{"formula": "Hf3CN2", "sg": "P21/m", "case": "ε_biax = -2% in the (001) plane", "xc": "BLYP", "calculated E_gap [eV]": 0.00}
{"formula": "Ga6AlP2As5", "sg": "Cm", "xc": "PBEsol0", "calculated E_gap [eV]": 2.14}
{"formula": "ordered W0.5Mo0.5Se0.5Te1.5", "sg": "P3m1", "xc": "rev-vdW-DF2", "calculated E_gap [eV]": 0.62}
{"formula": "ordered In0.5Al0.5N", "sg": "P3m1", "case": "P3m1 atomic arrangement with 38% mixed pairs", "xc": "r²SCAN", "calculated E_gap [eV]": 0.86, "experiment": "In0.5Al0.5N (alloy, wurtzite, P63mc): optical gap 2.56 eV (film, sputtered on sapphire, degenerate n-type 10^20-10^21 cm-3, Burstein-Moss shifted)"}
{"formula": "SnInAg2", "sg": "P3m1", "case": "ε_biax = +1% in the (0001) plane", "xc": "RPBE", "calculated E_gap [eV]": 0.00}
{"formula": "SiGe", "sg": "I-4m2", "case": "+2% uniaxial strain along [110]", "xc": "HSE06@PBE", "calculated E_gap [eV]": 0.90, "experiment": "Si0.5Ge0.5 (alloy, amorphous): optical gap 1.45 eV (film, hydrogenated a-Si,Ge:H, about 50 at.% Ge, glow discharge, Tauc plot)"}
{"formula": "GeS", "case": "two-dimensional crystal", "xc": "HSE", "calculated E_gap [eV]": 3.29}
{"formula": "ordered Cd0.5Zn0.5O", "sg": "P-4m2", "case": "ε_biax = -2.4% in the (001) plane", "xc": "LDA+U", "calculated E_gap [eV]": 0.00}
{"formula": "BiMn", "sg": "P63/mmc", "xc": "revTPSS", "calculated E_gap [eV]": 0.00, "experiment": "BiMn (low-temperature phase, NiAs type, P63/mmc): band gap 0 eV (metallic, no gap)"}
{"formula": "B5P2As2Sb", "sg": "I-4m2", "xc": "PW91", "calculated E_gap [eV]": 0.40}
{"formula": "MgZnO2", "sg": "R3m", "xc": "LDA", "calculated E_gap [eV]": 1.51, "experiment": "Mg0.5Zn0.5O (alloy): band gap 4.5 eV (film)"}
{"formula": "LuYLa2O6", "sg": "Pm", "xc": "HSE06@PBE", "calculated E_gap [eV]": 5.83}